transition-state theory on RPBE-D3(0) on r²SCAN+rVV10 geometries predicts that one H atom on suspended single-layer 1H-MoS2 with one upper-face S replaced by O (remark: not checked against measurements; the atom probably desorbs more easily than it passes; rough, by a factor of ten or more; no tunnelling) has a base-10 log of the rate constant for penetrating the sheet in s⁻¹, from the site reached on landing from above, at 25 °C of -7.9 and a base-10 log of the rate constant for penetrating the sheet in s⁻¹, from the site reached on landing from above, at 400 °C of 3.8.
HSE gives Ga vacancy near the pseudomorphic Al0.5Ga0.5N/GaN(0001) interface (1.0 Å into the GaN from interface 1 (Ga-face (0001) GaN against Al0.5Ga0.5N), site bonded to 4 N) (remark: one site in one model; a metastable level; a broken-symmetry spin state; this method missed its lab check) a trap energy ET − Ev in GaN band-edge reference, vertical transition +1 → 0 of 1.04 eV, an E_relax after vertical transition (+1 → 0) of 0.38 eV, a trap energy ET − Ev in GaN band-edge reference, vertical transition 0 → +1 of 0.18 eV, an E_relax after vertical transition (0 → +1) of 0.47 eV and a mass-weighted displacement ΔQ between charge states +1 and 0 of 1.5 amu^½ Å.